## hexagonal La3RhIrPdSn3 (P-6, #174)
r2SCAN results
number of 5p electrons per tin atom in filled states: 2.7
occupied Sn 5p band centre relative to EF: -2.55 eV

## tetragonal LaPd2F11 (I4/mcm, #140)
r²SCAN shifted to the HSE06 gap results
direct absorption onset at α = 1 μm⁻¹: 3.69 eV
calculated onset–gap separation (E_onset − E_gap): 0.18 eV
direct absorption onset at α = 10 μm⁻¹: 3.76 eV
direct optical absorption coefficient α at λ = 589 nm: 0.00 per μm
limiting efficiency of a 0.5-micrometre-thick solar cell based on the direct absorption spectrum: 0.6 %

## tetragonal Zr5Co2Rh (I4/mcm, #140)
r2SCAN results
unscreened plasma energy of the conduction electrons: 2.42 eV
lowest bulk plasmon energy: 16.37 eV
−Re(ε)/Im(ε) at a wavelength of 633 nm: 0.14
solar absorptivity of the opaque material: 37 %
VLT (10 nm film): 19 %
hyperbolic window width: 0.00 eV

## monoclinic Mg5Zn4 (C2/m, #12)
r2SCAN results
density of states at the Fermi level: 0.33 per eV per atom

## KBaMnCl5 (C2/c)
HSE06 results
calculated minimum direct band gap: 5.56 eV

## monoclinic Pt8Cu2In (C2/m, #12)
r2SCAN results
E_f: -0.20 eV per atom

## monoclinic Fe2As3Te (Pm, #6)
r2SCAN results
EFG Vzz (Te): -22.2 ×10²¹ V/m²
Te-site field-gradient asymmetry parameter: 0.38

## trigonal Sr3Fe2PtO9 (P-3m1, #164)
r²SCAN+U results
C_abs/V of a small sphere in water (400–700 nm): 14 μm²/μm³
C_abs/V of a small sphere in water (700–1350 nm): 14 μm²/μm³